r2SCANh run on monoclinic Y7Sc4AlN12 (Pm) finished: magnetization M = 0.0 μB/atom
HSE06+D3 run on hexagonal Mo17SiS36 (P-6m2) finished: V/N = 17 Å³ per atom